{"compound": "Na3B3O4(OH)4", "space_group": "Cc", "method": "r2SCAN", "remark": "signs depend on the cell's orientation", "SHG coefficient d11 [pm/V]": 0.41, "SHG coefficient d32 [pm/V]": 0.29, "SHG coefficient d33 [pm/V]": -0.26, "SHG coefficient d31 [pm/V]": 0.21, "SHG coefficient d13 [pm/V]": 0.18, "SHG coefficient d12 [pm/V]": 0.04}
{"compound": "ZrSnSe4", "space_group": "Imm2", "method": "r2SCAN", "remark": "signs depend on the cell's orientation", "SHG coefficient d32 [pm/V]": -90.7, "SHG coefficient d31 [pm/V]": -20.3, "SHG coefficient d33 [pm/V]": 16.2}
{"compound": "ordered PbZr0.2Ti0.8O3", "space_group": "Cmm2", "method": "r2SCAN", "remark": "signs depend on the cell's orientation", "SHG coefficient d31 [pm/V]": -16.2, "SHG coefficient d32 [pm/V]": -16.0, "SHG coefficient d33 [pm/V]": 1.48}
{"compound": "Bi3TaO7", "space_group": "C2221", "method": "r2SCAN", "remark": "signs depend on the cell's orientation", "SHG coefficient d14 [pm/V]": -1.00}
{"compound": "MgZn2WN4", "space_group": "I-42m", "method": "r2SCAN", "remark": "signs depend on the cell's orientation", "SHG coefficient d14 [pm/V]": -15.6}
{"compound": "zinc indium selenide", "space_group": "I-4", "method": "r2SCAN", "remark": "signs depend on the cell's orientation", "SHG coefficient d14 [pm/V]": -39.5, "SHG coefficient d31 [pm/V]": -0.21}
{"compound": "SrMgNiH4", "space_group": "P213", "method": "r2SCAN", "remark": "signs depend on the cell's orientation", "SHG coefficient d14 [pm/V]": 16.6}
{"compound": "TaTeO5", "space_group": "P1", "method": "r2SCAN", "remark": "signs depend on the cell's orientation", "SHG coefficient d33 [pm/V]": 1.57, "SHG coefficient d14 [pm/V]": -1.01, "SHG coefficient d32 [pm/V]": -0.83, "SHG coefficient d22 [pm/V]": 0.06}